First-principles data

Mg₂NaKAs₂ (P4mm), neutral Mg vacancy, 24-site supercell, all Δμ = 0 relative to the elemental phases
functional: PET-OMat-S (machine-learned potential)
formation energy E_f: 2.79 eV

In3GaN4 (Cm), (010) surface, 6.9 Å film
functional: GGA-PBEsol
electron affinity χ: 4.78 eV

AlCuCo(1 0 0) surface (I4mm), 7.2 Å slab
functional: GGA-PBE
avg. NN distance rNN: 2.444 angstrom
film thickness t from the outermost nuclear positions: 5.926 angstrom
minimum distance between any two atoms: 2.426 angstrom

In₃SbAs₂ (Cmc2₁)
functional: MACE-MPA-0 (machine-learned potential)
enthalpy of formation: -0.20 eV/atom

BiSb₃Se₄Te₂ (Pm), two-dimensional crystal, 2-layer
functional: PBE+D3(BJ)
valence band maximum below the vacuum level: 5.15 eV

ordered Hf₀.₅Ti₀.₅O₂ (P2₁), neutral Ti vacancy, supercell of 24 atoms
functional: r²SCAN
net spin magnetic moment per cell: 4 μB
max. atomic spin moment ms: 0.906 μB

ZnMg₅O₆ (C2/m), neutral O vacancy (next to 5 Mg and 1 Zn), 36-site supercell, all Δμ = 0 relative to the elemental phases
functional: SevenNet-0+D3(BJ) (machine-learned potential)
formation energy E_f: 6.81 eV

Al2Se2ClBr (Pmm2), neutral Al vacancy (next to 2 Cl and 4 Se), under -1.2% of biaxial strain in the (001) plane (on the ordered crystal's own axes), 24-atom cell
functional: r2SCAN+D3(BJ)
net spin magnetic moment per cell: 1 μB
max. atomic spin moment ms: 0.197 μB